Calculated properties

- TlBr2 [Pnna], electrons: r2SCAN with spin–orbit coupling highest power factor over relaxation time (300 K) 7.5 ×10¹⁰ W/(m K² s), highest power factor over relaxation time (600 K) 16 ×10¹⁰ W/(m K² s), highest power factor over relaxation time (900 K) 21 ×10¹⁰ W/(m K² s)
- Ca2LaTaN4 [Pmn2_1], holes: r2SCAN with spin–orbit coupling highest power factor over relaxation time (300 K) 8.6 ×10¹⁰ W/(m K² s), highest power factor over relaxation time (600 K) 21 ×10¹⁰ W/(m K² s), highest power factor over relaxation time (900 K) 28 ×10¹⁰ W/(m K² s)